Formula  Symmetry  Case  Functional  Result
Mo2C  Pbcn  Au_{i} migration, axes a < c < b  r2SCAN meta-GGA  Bader charge of Au (at the transition state) -0.61 e; magnetic moment of Au (at the transition state) 0 μB; relaxation volume (at the transition state) 20.3 Å³; shortest Au-Mo distance (at the transition state) 2.38 Å; shortest Au-C distance (at the transition state) 2.71 Å
ScAl  Pm-3m  Au diffusion via vacancies, substitutional on the Sc site, paired with V_Sc  r2SCAN meta-GGA  Bader charge of Au (in the lowest state) -2.35 e; magnetic moment of Au (in the lowest state) 0 μB; relaxation volume (in the lowest state) -15.2 Å³; shortest Au-Al distance (in the lowest state) 2.72 Å; shortest Au-Sc distance (in the lowest state) 3.28 Å